First-principles data

| Crystal | Case | Theory | Remark | Result |
|---|---|---|---|---|
| B-covered W(110) surface (atomic B adlayer) | A = 1.14 nm² | rev-vdW-DF2 | - | mean formation energy per adsorbate (0.9 per nm², against BH3(g) and H2(g)) -1.21 eV; mean formation energy per adsorbate (5.3 per nm², against BH3(g) and H2(g)) -1.57 eV; mean formation energy per adsorbate (7.9 per nm², against BH3(g) and H2(g)) -1.57 eV; mean formation energy per adsorbate (14.9 per nm², against BH3(g) and H2(g)) -1.48 eV; mean formation energy per adsorbate (16.7 per nm², against BH3(g) and H2(g)) -1.46 eV; mean formation energy per adsorbate (23.7 per nm², against BH3(g) and H2(g)) -1.44 eV |
| an adlayer of iPr-amd on Si-terminated CoSi2(111) | 1.49 nm² cell, iPr-amd: N,N'-diisopropylacetamidinate | RPBE//rev-vdW-DF2 | not checked against measurements | mean formation energy per adsorbate (0.7 per nm², against CH4(g), NH3(g) and H2(g)) 8.76 eV; mean formation energy per adsorbate (1.3 per nm², against CH4(g), NH3(g) and H2(g)) 8.81 eV; mean formation energy per adsorbate (2.0 per nm², against CH4(g), NH3(g) and H2(g)) 9.41 eV; mean formation energy per adsorbate (2.7 per nm², against CH4(g), NH3(g) and H2(g)) 10.13 eV |
| adlayer of Me-amd on Al-terminated θ-CuAl2(001) | 1.46 nm² cell, Me-amd: N,N'-dimethylacetamidinate | RPBE//rev-vdW-DF2 | not checked against measurements; the surface itself rearranges; at best metastable in rev-vdW-DF2; may be far too high, as forms that rebuild the surface were set aside | mean formation energy per adsorbate (4.8 per nm², against CH4(g), NH3(g) and H2(g)) 6.52 eV |
| an adlayer of CH3C on Ru(0001) | 1.02 nm² cell | optB88-vdW//rev-vdW-DF2 | - | mean formation energy per adsorbate (9.8 per nm², against CH4(g) and H2(g)) 1.25 eV; mean formation energy per adsorbate (10.8 per nm², against CH4(g) and H2(g)) 1.48 eV; mean formation energy per adsorbate (11.8 per nm², against CH4(g) and H2(g)) 1.71 eV |
| adlayer of atomic N on Mo/N-terminated β-Mo2N(001) | A = 1.08 nm² | rev-vdW-DF2 | not checked against measurements | mean formation energy per adsorbate (0.9 per nm², against N2(g)) -1.30 eV; mean formation energy per adsorbate (5.6 per nm², against N2(g)) -1.43 eV; mean formation energy per adsorbate (11.1 per nm², against N2(g)) -0.87 eV; mean formation energy per adsorbate (12.0 per nm², against N2(g)) -0.75 eV; mean formation energy per adsorbate (13.0 per nm², against N2(g)) -0.64 eV; mean formation energy per adsorbate (14.8 per nm², against N2(g)) -0.46 eV |
| O-covered Co(0001) surface (atomic O adlayer) | A = 0.85 nm² | RPBE//rev-vdW-DF2 | not checked against measurements | mean formation energy per adsorbate (15.3 per nm², against O2(g)) -1.41 eV; mean formation energy per adsorbate (16.5 per nm², against O2(g)) -1.33 eV; mean formation energy per adsorbate (18.8 per nm², against O2(g)) -1.16 eV |
| bromine adatom layer on the HfN(100) surface exposing both hafnium and nitrogen | A = 1.03 nm² | r2SCAN+rVV10//rev-vdW-DF2 | not checked against measurements; the surface itself rearranges; at best metastable in rev-vdW-DF2; a forced packing, past saturation; the program warned about an electronic state | mean formation energy per adsorbate (10.7 per nm², against Br2(g)) -2.11 eV |
| adsorbed layer of CH on Al-terminated Al3Ta(110) | A = 1.4 nm² | r2SCAN+rVV10//rev-vdW-DF2 | not checked against measurements | mean formation energy per adsorbate (0.7 per nm², against CH4(g) and H2(g)) 1.62 eV; mean formation energy per adsorbate (2.2 per nm², against CH4(g) and H2(g)) 1.56 eV; mean formation energy per adsorbate (4.3 per nm², against CH4(g) and H2(g)) 1.66 eV; mean formation energy per adsorbate (6.5 per nm², against CH4(g) and H2(g)) 1.73 eV |
| Me-amd/NiAl(110) (Al/Ni-terminated) | 0.94 nm² cell, Me-amd: N,N'-dimethylacetamidinate | RPBE//rev-vdW-DF2 | not checked against measurements; the surface itself rearranges; a forced packing, past saturation | mean formation energy per adsorbate (5.3 per nm², against CH4(g), NH3(g) and H2(g)) 7.64 eV |
| CHC overlayer on Al3Sc(111) with both Al and Sc exposed | A = 1.16 nm² | RPBE//rev-vdW-DF2 | not checked against measurements; the surface itself rearranges | mean formation energy per adsorbate (6.9 per nm², against CH4(g) and H2(g)) 3.76 eV |
| chlorine adatom layer on the RuAl(110) surface exposing both aluminum and ruthenium | A = 1.01 nm² | RPBE//rev-vdW-DF2 | not checked against measurements | mean formation energy per adsorbate (1.0 per nm², against Cl2(g)) -1.84 eV; mean formation energy per adsorbate (3.0 per nm², against Cl2(g)) -1.82 eV; mean formation energy per adsorbate (4.9 per nm², against Cl2(g)) -1.80 eV; mean formation energy per adsorbate (5.9 per nm², against Cl2(g)) -1.79 eV; mean formation energy per adsorbate (7.9 per nm², against Cl2(g)) -1.72 eV; mean formation energy per adsorbate (9.9 per nm², against Cl2(g)) -1.42 eV |
| overlayer of iodine adatoms on the ZrSi2(021) slab terminated by Si (bulk axes c < a < b) | A = 0.92 nm² | r2SCAN+rVV10//rev-vdW-DF2 | not checked against measurements | mean formation energy per adsorbate (1.1 per nm², against I2(g)) -2.06 eV; mean formation energy per adsorbate (2.2 per nm², against I2(g)) -2.02 eV; mean formation energy per adsorbate (3.3 per nm², against I2(g)) -1.90 eV; mean formation energy per adsorbate (4.4 per nm², against I2(g)) -1.77 eV; mean formation energy per adsorbate (5.5 per nm², against I2(g)) -1.69 eV; mean formation energy per adsorbate (6.6 per nm², against I2(g)) -1.59 eV |